In2MgSc9 in P4/mmm, tetragonal was studied in r2SCAN (remark: metallic, and in good metals electrons carry most of the heat), where its bulk-to-shear modulus ratio equals 1.53, its compressional wave velocity equals 5.42 km/s, its vt equals 3.20 km/s, its vm equals 3.55 km/s, its Debye temperature θD equals 368 K and its theoretical minimum κL equals 0.80 W/m·K.

Bi2MgBa in I4/mmm, tetragonal was studied in r2SCAN+rVV10, where its minimum magnesium–bismuth bond distance d_min equals 2.96 angstrom, its distance between nearest bismuth atoms equals 3.30 angstrom and its minimum barium–bismuth bond distance d_min equals 3.64 angstrom.

Mg2IrAg in P4/mmm was studied in r2SCAN, where its density of states at the Fermi level equals 0.29 per eV per atom.

Sn3ZnZr5 in P63/mcm, hexagonal was studied in r2SCAN, where its real dielectric function ε1(633 nm) equals 5.5 and its imaginary permittivity ε″ at 633 nm equals 17.

Ru2LaB2 in I4/mmm, tetragonal was studied in r2SCAN, where its real dielectric function ε1(633 nm) equals 8.5 and its imaginary permittivity ε″ at 633 nm equals 13.

Within r2SCAN+rVV10 shifted to the HSE06 gap, C7H6N2O2S in Pna21 is found to have a calculated absorption onset relative to the band gap of 0.23 eV, a photon energy hν at the 10 per micron onset of direct absorption of 3.02 eV, an absorption coefficient at 589 nm from direct transitions of 0.00 per μm and an ideal solar cell efficiency for a 0.5 μm thick absorber with direct absorption only of 9.0 %.

Within r2SCAN+rVV10, C6H10O6 in C2 is found to have an energy separation between the two highest valence bands of 0.11 eV.

LaY4Ag in P4/mmm was studied in r2SCAN, where its E_form equals -0.1 eV atom⁻¹.

Gd4Na5Si4O16F in I-4, tetragonal was studied in r2SCAN, where its electron occupation of the 5d subshell per gadolinium atom equals 1.2, its Gd 5d-band center vs. VBM (occupied states) equals -2.70 eV, its electron occupation of the 4f subshell per gadolinium atom equals 7.1, its Gd 4f-band center vs. VBM (occupied states) equals -1.96 eV, its electron occupation of the 3p subshell per silicon atom equals 0.9 and its Si 3p-band center vs. VBM (occupied states) equals -3.56 eV.

Within r2SCAN+rVV10, InScMnTe3 in Pnma, orthorhombic is found to have a cell volume per atom of 30 Å3/atom.

Within r2SCAN, Sr3Ni2As3 in Cmcm is found to have a cell volume per atom of 23 Å3/atom.

BaFeAsO in P4/nmm was studied in r2SCAN, where its density of states at the Fermi level equals 0.69 per eV per atom.

Within r2SCAN, Rh2SrSi2 in I4/mmm, tetragonal is found to have an elastic modulus c11 of 231 GPa, an elastic modulus c12 of 96.2 GPa, an elastic modulus c13 of 52.8 GPa, an elastic modulus c33 of 85.7 GPa, an elastic modulus c44 of 79.3 GPa and an elastic modulus c66 of 116 GPa.

PbZrGeO5 in C2/c was studied in r2SCAN shifted to the HSE06 gap, where its static refractive index n(0) equals 2.04, its high-frequency relative permittivity equals 4.17, its n(589 nm) equals 2.09, its birefringence Δn at long wavelengths equals 0.043, its birefringence at 589 nm equals 0.044 and its Abbe's number equals 29.

Within r2SCAN, PtIr2Rh5 in I4/mmm, tetragonal is found to have an elastic modulus c11 of 485 GPa, an elastic modulus c12 of 216 GPa, an elastic modulus c13 of 211 GPa, an elastic modulus c33 of 472 GPa, an elastic modulus c44 of 194 GPa and an elastic modulus c66 of 213 GPa.

Within r2SCAN, Au3Hf2 in P4/nmm, tetragonal is found to have a reflectance at 450 nm of 50 %, a reflectance at 550 nm of 47 %, a reflectance at 633 nm of 46 % and a reflectance at 650 nm of 47 %.